DFT results

ReNb₃Zr₂(20-25) [R-3m] by DFT (r2SCAN) → WF 3.57 eV
cinnabar-type HgSe [P3221], (10-10) surface by DFT (r2SCAN) → ionization potential 5.77 eV [experiment: HgSe (F-43m): ionisation energy 5.8 eV (photoelectric threshold)]
Sr2ZnMoO6 [P21/c], carriers: electrons by HSE06 with spin-orbit coupling where it matters, over all directions → CBM effective mass 1.99 m_0
CdBaS₂ [Pnma] by HSEsol → calculated electronic band gap 2.80 eV
CsCl-type AlPd by DFT (r2SCAN) → density 7.80 g/cm^3, energy above the convex hull of competing phases 35 meV per atom, energy of cohesion 4.74 eV/atom, total DOS at the Fermi energy 0.30 per eV per atom [experiment: density 7.812 g/cm³ (cubic, phase stable above 1128 K, X-ray)]
Dy₃Nd [P6₃/mmc] by r2SCAN+rVV10 (remark: 4f moments left out) → max. atomic moment 0.21 μ_B, magnetisation μ_0M 0.00 T, magnitude of the spin polarization at the Fermi level 0.00 %, energy of the lowest non-ferromagnetic order relative to the ferromagnetic state -4 meV per magnetic atom
Al₂₇Cu₉As₁₈TeSe₁₇ [Pmm2] by r2SCANh → calculated electronic band gap 1.90 eV
Cd5Te4Se [P3m1], interstitial Be by r2SCAN+rVV10 (remark: with one Cd atom pushed out of its site) → volume occupied by a single inserted Be atom -0.1 Å³
Ge₂TeS(10-17) [R3m] by r2SCAN+rVV10 → specific surface energy 0.35 J/m^2
cerium scandate [Pnma] by DFT (r2SCAN) (remark: the magnetic order is undecided) → max. atomic moment 0.94 μ_B, magnetisation μ_0M 0.18 T
AcAl3 [P63/mmc] by DFT (r2SCAN) → atomic volume 24.4 Å³/atom
PbHg7Zn24S32 [Cm] by HSEsol → E_f -0.79 eV/atom
CuNa₂Sb(310) [Cmcm] by r2SCAN+rVV10 (remark: perhaps lowered by a distortion) → specific surface energy 0.58 J/m^2
Mg3Ga2Se6 [R3] by DFT (r2SCAN) → bulk modulus B 36 GPa
Re₆CsSe₈I₃ [P2₁/c] by r2SCAN+rVV10 → E_f -0.61 eV/atom
In₂ZnSc [P4/mmm] by r2SCAN+rVV10 → E_f -0.40 eV/atom
Hf₃Cu₂Tl₂Se₈ [C2/m] by r2SCAN+rVV10 → density 7.86 g/cm^3, energy above the convex hull of competing phases -1 meV per atom, energy of cohesion 4.75 eV/atom
Ti₈Al₇MnN₁₆ [P-1] by DFT (r2SCAN) → bulk modulus B 269 GPa
MoLuO₄ [P-1] by hybrid DFT (HSE06) → calculated minimum direct energy gap 2.29 eV
Nd2Tc2O7 [Fd-3m], (111) surface by DFT (r2SCAN) (remark: may be polar) → specific surface energy 1.35 J/m^2
Ni₇Fe₅(113) [P4/mmm] by DFT (r2SCAN) (remark: on (113), next to Fe and Ni) → r2SCAN final-state (FS) energy of H₂ split into neighbouring adsorbates -1.30 eV
GaCu₂Ba(10-14) [R-3m] by DFT (r2SCAN) → WF 2.68 eV
BaMgPF [P4/nmm], (102) surface by DFT (r2SCAN) → ionization potential 3.76 eV
Fe6Sn2Si [P-62m] by DFT (r2SCAN) → net magnetization 1.52 μB per atom